DFT results

Compound	Space group	System	Functional	Result
Ti₈C₅	R-3m	-1.5% isotropic strain within the (0001) plane	LDA	density of states within about 0.4 eV of the Fermi level 0.514 states/eV per atom
W₃TaS₈	Cm	+1% isotropic strain within the (100) plane	GFN1-xTB (tight binding)	density of states within about 0.4 eV of the Fermi level 0.344 states/eV per atom; energy relative to the unstrained cell 2.340 meV/atom; mean in-plane stress, positive in tension 2.153 GPa
Hf₆CN₅	P-3m1	+0.5% [1-100] uniaxial strain	LDA	density of states within about 0.4 eV of the Fermi level 0.277 states/eV per atom
Al₂CuRu	Cmmm	-1.5% isotropic strain within the (100) plane	SCAN	density of states within about 0.4 eV of the Fermi level 0.282 states/eV per atom
SnSi₇C₄Ge₄	P3m1	-0.8% isotropic strain within the (0001) plane	PBE	density of states within about 0.4 eV of the Fermi level 0.152 states/eV per atom
MoTiTa₂S₈	Pmm2	-	optB88-vdW	density of states within about 0.4 eV of the Fermi level 0.626 states/eV per atom
Pd₄PtCo₄Fe₃	Pmm2	-	vdW-DF2	density of states within about 0.4 eV of the Fermi level 0.789 states/eV per atom; spin polarisation near the Fermi level -60.10 %; largest spin moment on one atom 2.933 μB
NbSi₇C₈	P3m1	-	GFN1-xTB (tight binding)	density of states within about 0.4 eV of the Fermi level 0.220 states/eV per atom